r2SCAN+rVV10 predicts that monoclinic C12H12Br2N8 (C2/c, monoclinic) has a heat of formation of 0.1 eV/atom.

r²SCAN gives orthorhombic EuIrSn2 (Cmcm, orthorhombic) a stiffness coefficient c11 of 160 GPa, a stiffness coefficient c12 of 46.2 GPa, a stiffness coefficient c13 of 91.2 GPa, a stiffness coefficient c22 of 103 GPa, a stiffness coefficient c23 of 38.6 GPa and a stiffness coefficient c33 of 126 GPa.